Simulation summary

HSE06 hybrid DFT predicts that trigonal AsBiCaO6 (P312) (ε_biax = -0.5% in the (11-20) plane) has a calculated minimum direct energy gap of 3.441 eV.

DFT (PBEsol) gives rhombohedral CHf2NTi (R3m) a wavenumber of the lowest-lying optical phonon at the Brillouin zone centre (negative if imaginary) of 108.5 cm-1.

DFT (PBEsol) predicts that Mg2STe (P3m1) has a volume per atom of 27.5 A^3/atom.

r2SCAN meta-GGA predicts that monoclinic N6Si3Y2 (C2/m) has a formation enthalpy of -1.23 eV per atom.

DFT (PBEsol) gives Ti5Nb3 (P4/mmm) a volume per atom of 16.8 A^3/atom.

HSE06 hybrid DFT predicts that tetragonal Li2SiSrTe4 (I-42m) (ε_biax = +0.8% in the (001) plane) has a strain perpendicular to the (001) plane of -0.928 %.

DFT (PBEsol) gives rhombohedral HfMgN2 (R-3m) a formation enthalpy of -1.63 eV per atom.

DFT (PBEsol) predicts that monoclinic Al5AsGaP5 (Cm) (remark: doubtful) has an electron effective mass m* of 0.32 m0.

rVV10 predicts that monoclinic As4Br4S3Se (Cm) has an electron effective mass m* of 0.26 m0.

DFT (PBEsol) gives rhombohedral Ge5SSe2Te2 (R3m) a formation enthalpy of -0.17 eV per atom.

DFT (PBEsol) predicts that rhombohedral AlErO3 (R-3c) has a ρ of 8.063 g/cm³, a mean nearest-neighbour (NN) spacing of 1.952 Å, a cell parameter a of 5.246 Å, a c lattice constant of 12.56 Å and an average nearest-neighbor distance at the 3-coordinate Er site of 2.232 Å.

PET-OMat-S (machine-learned potential) gives cubic AuMnPt6 (Fm-3m) (remark: not the ground state) a volume per atom of 15.7 A^3/atom.

r²SCAN+D4 predicts that orthorhombic CdMg2Se4Zn (Amm2) has a low-frequency dielectric constant of 8.1.

N12 predicts that tetragonal CuLaYZn (P4mm) has a density of states N(E) averaged over approximately EF ± 0.2 eV of 0.987 states/eV per atom, a Fermi-surface average of vF of 2.929 10⁵ m/s, a G_VRH of 27.65 GPa, a Hill-averaged Young's modulus of 71.68 GPa, an elastic stiffness constant C11 of 83.12 GPa and an elastic stiffness constant C12 of 44.57 GPa.

r2SCAN meta-GGA gives NaBaCaAgBr6 (R3) a formation enthalpy of -1.97 eV per atom.

HISS gives rhombohedral BIn2N5Y2 (R-3m) a calculated minimum direct energy gap of 2.691 eV and a direction-averaged hole mass mh (harmonic mean) of 0.637 m0.

DFT (PBEsol) gives cubic AlPt3 (Pm-3m) (ε_biax = -1.2% in the (001) plane) a density of states N(E) averaged over approximately EF ± 0.2 eV of 0.644 states/eV per atom, a Fermi-surface average of vF of 3.913 10⁵ m/s, an elastic strain energy of 4.910 meV/atom and an average in-plane stress (tensile positive) of -4.681 GPa.

SCAN+rVV10 gives MgZnO2 (P-3m1) (at 20 GPa) (remark: doubtful: the cell isn't fully relaxed) a volume per atom of 8.6 A^3/atom.

HSE06 hybrid DFT gives tetragonal AgCo2Si2 (P4/mbm) (remark: doubtful: it includes the strain energy of another functional's geometry) a formation enthalpy of -0.08 eV per atom.

HSE06 hybrid DFT gives orthorhombic Au2Cs4PSb (Amm2) a formation enthalpy of -0.52 eV per atom.

When unstrained ZnS (zinc blende, F-43m) is measured, the band gap is 3.7 eV. HSE06 hybrid DFT predicts that 15R-ZnS (R3m) (+4.5% biaxial strain in the (0001) plane, other dimensions held) (remark: doubtful: a label or description may not fit the structure that was computed) has a calculated bandgap of 2.96 eV.

PBE0 gives Ga4P2AsSb (P-4m2) a calculated minimum direct energy gap of 2.005 eV.

HSE06 hybrid DFT predicts that monoclinic CuSe2Y (C2/m) has a calculated bandgap of 1.99 eV.

RPA@r²SCAN predicts that cubic IrMo2Ti (F-43m) has a formation enthalpy of -0.30 eV per atom.